{"formula": "BaLaAlTe4", "sg": "#11", "xc": "r2SCAN+rVV10", "m_e* [m0]": 0.52}
{"formula": "ScRhSi3", "sg": "#65", "xc": "r2SCAN", "worst-axis ρ_0λ [×10⁻¹⁶ Ω m²]": 34.0}